- NbTi5 (P6/mmm): HSE06 (remark: doubtful: the cell and its end members may not have kept one structure) alloy formation energy referenced to the P6/mmm phases of titanium and niobium 30.68 meV/atom